We ran HSE06 on V₂WMo₂ (R3̄m) and found that its density of states within about 0.2 eV of the Fermi level is 0.456 states/eV per atom.